Calculations on wurtzite-stannite Cu2CdGeS4 in Pmn21 (+1.6% uniaxial strain along [001], other dimensions held) with DFT-PBEsol yield an electron effective mass of 0.09 m₀.

With DFT-PBEsol, we obtain for NiSiS in Pca21, no. 29 an electron effective mass of 0.97 m₀.

Calculations on Sr2IrH5 in I4mm with mTASK (remark: doubtful) yield an electron effective mass of 0.91 m₀.

With DFT-r2SCAN, we obtain for BaCaAl4Se4Te4 in C222, no. 21 (+1.5% uniaxial strain along [010]) an electron effective mass of 0.45 m₀.

Calculations on Ba4CaO5 in I4/m, no. 87 with DFT-HSE06 (remark: doubtful) yield an electron effective mass of 0.54 m₀.

With DFT-r2SCAN, we obtain for Na3Mn2BiO6 in C2, no. 5 (+1.5% biaxial strain in the (001) plane) an electron effective mass of 1.73 m₀.

Calculations on Ca4SnSiO8 in Cmmm, no. 65 with vdW-DF2 yield an electron effective mass of 0.45 m₀.

Calculations on C8H7AsO2 in P21, no. 4 with rVV10 yield an electron effective mass of 2.49 m₀.

With HSE06+D3(BJ), we obtain for C7H5Br2NO2 in P-1, no. 2 (at 3 GPa) (remark: doubtful) an electron effective mass of 4.47 m₀.

Calculations on Au2CO3 in P21/m with DFT-PBEsol yield an electron effective mass of 0.91 m₀.

Calculations on Cd2HgSe2Te in P3m1 with DFT-HSE06 yield an electron effective mass of 0.06 m₀.

With DFT-r2SCAN, we obtain for MgCd6S7 in R3m, no. 160 an electron effective mass of 0.18 m₀.

With r2SCAN+rVV10, we obtain for Pb2Bi2S3Po2 in P-3m1, no. 164 an electron effective mass of 0.09 m₀.

Calculations on C16H12N2O8PtS4 in P-1 (at 4 GPa) with DFT (LDA) yield an electron effective mass of 1.04 m₀.

Calculations on Ti3Si4C7 in R3m, no. 160 with DFT-PBEsol (remark: doubtful) yield an electron effective mass of 0.77 m₀.

With DFT-PBEsol, we obtain for RbAgSiCl6 in P312, no. 149 an electron effective mass of 0.75 m₀.